Calculated properties

crystal  system  method  remark  result
non-crystalline Ge–Te–Se–S (32 at.% Ge, 50 at.% Te, 13 at.% Se and 5 at.% S)  -  r2SCAN+rVV10  a learned potential made the glass  density 5.02 g/cm³
non-crystalline niobium hafnium oxide (Hf/(Nb+Hf) = 0.45)  -  r2SCAN+rVV10  a learned potential made the glass  mean Z*_Hf 5.20 e; mean Z*_Nb 5.86 e; mean Z*_O -2.45 e
amorphous Ge30Si11Te51S8  -  r2SCAN with HSE06's shift  a learned potential made the glass  n (λ = 1550 nm) 3.835
non-crystalline lanthanum zirconium oxide (Zr/(La+Zr) = 0.05)  -  r2SCAN+rVV10  a learned potential made the glass  density 6.10 g/cm³
amorphous Si82Y18 oxynitride with 39% N  -  r2SCAN+rVV10  a learned potential made the glass  density 3.19 g/cm³
non-crystalline tin zinc zirconium indium oxide (Zn/(Sn+Zn+Zr+In) = 0.29, Zr/(Sn+Zn+Zr+In) = 0.11, In/(Sn+Zn+Zr+In) = 0.09)  -  r2SCAN+rVV10  a learned potential made the glass  mean Z*_In 3.33 e; mean Z*_O -2.15 e; mean Z*_Sn 4.07 e; mean Z*_Zn 2.23 e; mean Z*_Zr 5.13 e
non-crystalline Si–Se (44 at.% Si and 56 at.% Se)  -  r2SCAN with HSE06's shift  a learned potential made the glass  n (λ = 1550 nm) 2.333
a-Fe–Mo–B (62 at.% Fe, 12 at.% Mo and 26 at.% B)  -  r2SCAN meta-GGA  a learned potential made the glass  c$_{v}$ (harmonic, 100 K) 0.212 J/g·K; c$_{v}$ (harmonic, 150 K) 0.305 J/g·K; c$_{v}$ (harmonic, 200 K) 0.363 J/g·K; c$_{v}$ (harmonic, 250 K) 0.402 J/g·K; c$_{v}$ (harmonic, 300 K) 0.428 J/g·K; c$_{v}$ (harmonic, 400 K) 0.459 J/g·K
a-Zr–Ni (62 at.% Zr and 38 at.% Ni)  -  r2SCAN meta-GGA  a learned potential made the glass  c$_{v}$ (harmonic, 500 K) 0.311 J/g·K; c$_{v}$ (harmonic, 600 K) 0.313 J/g·K
non-crystalline yttrium zirconium aluminum oxide (Zr/(Y+Zr+Al) = 0.25, Al/(Y+Zr+Al) = 0.2)  -  r2SCAN with HSE06's shift  a learned potential made the glass  theoretical Tauc gap 5.342 eV; n (λ = 633 nm) 1.970
amorphous Ge19Te47S34  -  r2SCAN+rVV10  a learned potential made the glass  c$_{v}$ (harmonic, 500 K) 0.286 J/g·K; c$_{v}$ (harmonic, 600 K) 0.289 J/g·K
amorphous Ge29As22Te49  -  r2SCAN+rVV10  a learned potential made the glass  density 5.33 g/cm³
non-crystalline tin aluminum oxide (Al/(Sn+Al) = 0.4)  -  r2SCAN+rVV10  a learned potential made the glass; this method failed its lab check; its conductivities tend to be low  Allen-Feldman thermal conductivity at 100 K 0.416 W/(m·K); Allen-Feldman thermal conductivity at 150 K 0.593 W/(m·K); Allen-Feldman thermal conductivity at 200 K 0.726 W/(m·K); Allen-Feldman thermal conductivity at 250 K 0.823 W/(m·K); Allen-Feldman thermal conductivity at 400 K 0.983 W/(m·K); Allen-Feldman thermal conductivity at 500 K 1.03 W/(m·K)
non-crystalline Ge–Sb–Te–Se (14 at.% Ge, 30 at.% Sb, 16 at.% Te and 40 at.% Se)  -  r2SCAN+rVV10  a learned potential made the glass  density 5.215 g/cm³; Young modulus 19.910 GPa; average coordination number 2.703; average bond length d$_{avg}$ 2.652 angstrom; formation energy per atom -0.109 eV atom⁻¹
a-WC (atomic ratio W:C = 70:30)  -  r2SCAN meta-GGA  a learned potential made the glass  c$_{v}$ (harmonic, 500 K) 0.175 J/g·K; c$_{v}$ (harmonic, 600 K) 0.179 J/g·K
non-crystalline aluminum phosphorus oxide (P/(Al+P) = 0.21)  -  r2SCAN with HSE06's shift  a learned potential made the glass  theoretical Tauc gap 6.172 eV; n (λ = 633 nm) 1.601
non-crystalline Ge–Sb–Te (40 at.% Ge, 9 at.% Sb and 51 at.% Te)  -  r2SCAN+rVV10  a learned potential made the glass; its conductivities tend to be high  Cahill-Pohl minimum thermal conductivity at room temperature 0.30 W/(m·K); Cahill–Pohl κ$_{min}$ in the high-temperature limit 0.30 W/(m·K); longitudinal sound velocity v$_{l}$ 2.59 km/s; transverse elastic wave velocity 1.41 km/s
amorphous Hf60Zr33Sr7 oxide  -  r2SCAN+rVV10  a learned potential made the glass; this method failed its lab check; its conductivities tend to be low  diffuson thermal conductivity (Allen-Feldman) at room temperature 0.846 W/(m·K); thermal diffusivity D at room temperature 0.339 mm²/s
amorphous ZrSiO4  C on O's site, mean over sites  r2SCAN meta-GGA  the same calculation in HSE06 failed its lab check; a learned potential made the glass  (0/2-) level relative to the valence band maximum 2.99 eV; (+/2-) level relative to the valence band maximum 2.82 eV
non-crystalline SiAlON (21.1 at.% Si, 15.9 at.% Al, 56.7 at.% O and 6.3 at.% N)  -  r2SCAN+rVV10  a learned potential made the glass; this method failed its lab check; its conductivities tend to be low  Allen-Feldman thermal conductivity at 600 K 1.32 W/(m·K)
amorphous Ge6Te77S17  -  r2SCAN+rVV10  a learned potential made the glass; the alloy has partly unmixed; this method failed its lab check; its conductivities tend to be low  diffuson thermal conductivity (Allen-Feldman) at room temperature 0.139 W/(m·K); thermal diffusivity D at room temperature 0.120 mm²/s
non-crystalline indium tungsten zinc oxide (W/(In+W+Zn) = 0.18, Zn/(In+W+Zn) = 0.08)  -  r2SCAN+rVV10  a learned potential made the glass  clamped-ion relative permittivity 4.33; static relative permittivity 19.0
amorphous Co55Fe22B15Ga8  -  r2SCAN meta-GGA  a learned potential made the glass  density 8.153 g/cm³; average coordination number 12.145; average bond length d$_{avg}$ 2.468 angstrom; formation energy per atom 0.011 eV atom⁻¹
amorphous Ti50Ta30Zr20 oxide  -  r2SCAN+rVV10  a learned potential made the glass  density 5.62 g/cm³
non-crystalline As–Se–S (39 at.% As, 42 at.% Se and 19 at.% S)  -  r2SCAN+rVV10  a learned potential made the glass; its conductivities tend to be high  Cahill-Pohl minimum thermal conductivity at room temperature 0.28 W/(m·K); Cahill–Pohl κ$_{min}$ in the high-temperature limit 0.28 W/(m·K); longitudinal sound velocity v$_{l}$ 2.27 km/s; transverse elastic wave velocity 1.20 km/s
a-Fe–Co–P (68 at.% Fe, 9 at.% Co and 23 at.% P)  -  r2SCAN meta-GGA  a learned potential made the glass; this method failed its lab check  κ$_{L}$(300 K) 0.86 W/(m·K)
non-crystalline silicon zirconium lanthanum oxide (Zr/(Si+Zr+La) = 0.36, La/(Si+Zr+La) = 0.26)  -  r2SCAN+rVV10  a learned potential made the glass  clamped-ion relative permittivity 3.59; static relative permittivity 14.8
amorphous Fe78P12B10  -  r2SCAN meta-GGA  a learned potential made the glass; this method failed its lab check  κ$_{L}$(300 K) 0.88 W/(m·K)
a-Zr–Ti (63 at.% Zr and 37 at.% Ti)  -  r2SCAN meta-GGA  a learned potential made the glass; some cells are partly ordered  c$_{v}$ (harmonic, 100 K) 0.231 J/g·K; c$_{v}$ (harmonic, 150 K) 0.278 J/g·K; c$_{v}$ (harmonic, 200 K) 0.300 J/g·K; c$_{v}$ (harmonic, 250 K) 0.310 J/g·K; c$_{v}$ (harmonic, 300 K) 0.317 J/g·K; c$_{v}$ (harmonic, 400 K) 0.323 J/g·K
amorphous In43Ga37Al13Zn7 oxide  -  r2SCAN+rVV10  a learned potential made the glass; this method failed its lab check; its conductivities tend to be low  Allen-Feldman thermal conductivity at 100 K 0.432 W/(m·K); Allen-Feldman thermal conductivity at 150 K 0.571 W/(m·K); Allen-Feldman thermal conductivity at 200 K 0.667 W/(m·K); Allen-Feldman thermal conductivity at 250 K 0.733 W/(m·K); Allen-Feldman thermal conductivity at 400 K 0.838 W/(m·K); Allen-Feldman thermal conductivity at 500 K 0.870 W/(m·K)
amorphous Fe59B32Hf9  -  r2SCAN meta-GGA  a learned potential made the glass  density 8.29 g/cm³
amorphous Hf37Al36Zr27 oxide  -  r2SCAN meta-GGA  a learned potential made the glass  static relative permittivity 17.653